Computed values

crystal  space group  system  functional  remark  isotropic ¹¹B hyperfine coupling constant [MHz]  dipolar hyperfine coupling T of ¹¹B (A∥ = a_iso + 2T) [MHz]
h-BN  P63/mmc  C on B's site next to a vacancy of N, at the measured lattice, charge -1, spin 1/2, about C1 symmetry, nucleus: B with 2 N at 1.41 to 1.45 Å and 1 C at 1.55 Å, 1.55 Å from the atom with the most spin  r²SCAN on HSE06 geometries  this charge is never the stable one; in a test radical the isotropic part was over 25% off the all-electron value  -18.0  3.11